Calculated properties

With DFT (r2SCAN), we obtain for rhombohedral Sc₃AlO₆ (No. 148) a density of 3.90 g/cm³, an energy above competing phases of -1 meV/atom and a cohesive energy of 6.99 eV/atom.